Calculated properties

At the PBEsol ΔSCF on r2SCAN+rVV10 geometries level, a Sb atom (bonded to 3 Cu of the surface) of reacted SbBr3 (split into Sb (on Cu) and 3 × Br (on Cu)) on clean (111) surface of copper (coverage 1.14 per nm²) (remark: its lab check passed, but had no case like this; its calibration, in a metal, may not carry over; other products may be lower) shows a core-level Sb 3d5/2 binding energy (from the Fermi level, calibrated to one measured line) of 527.17 eV.
According to PBEsol ΔSCF on r2SCAN+rVV10 geometries, a Sb atom (in C4H12N2Sb; bonded to 2 N, and to Si of the surface) of the adsorbed product of the step Si-H* + Sb(NMe2)3 → Si-Sb(NMe2)2* + HNMe2 on dimerized Si(100) (2×1) with a monolayer of H, one on each dimer atom (coverage 0.85 per nm²) (remark: its lab check passed, but had no case like this; its calibration, in a metal, may not carry over; the product may have lower forms; less sure, as electrons probably drifted into a level that the hole pulls down) has a core-level Sb 3d5/2 binding energy (from the vacuum level of the adsorbate-free surface, calibrated to one measured line) of 533.30 eV.